DFT results

Formula, Symmetry, Case, Functional, Remark, Result
bare Mo(110), -, "C atom (in CH3S; bonded to 3 H and S) of reacted MeSH (split into CH3S (on Mo) and H (on Mo)), coverage 0.89 per nm²", PBEsol ΔSCF on r2SCAN+rVV10 geometries, "its lab check passed, but had no case like this; other products may be lower", Fermi-referenced C 1s XPS binding energy calibrated to a single measured peak 284.89 eV
palladium silicide, P-62m, "interstitial O (O_i) diffusion, in the fastest direction, along [001]", RPBE + harmonic transition-state theory on rescaled r2SCAN geometries and vibrations, "not checked against measurements; one saddle of the network is mostly a move of host atoms, with an assumed prefactor; reaching this path from the most stable site may cost more", log10 of the diffusion coefficient in m²/s at 100 °C -19.7; log10 of the diffusion coefficient in m²/s at 400 °C -14.0; log10 of the diffusion coefficient in m²/s at 800 °C -11.3; activation energy for diffusion from the Arrhenius slope at 400 °C 0.95 eV; log10 of the diffusion pre-exponential factor D_0 (m²/s) at 400 °C -6.9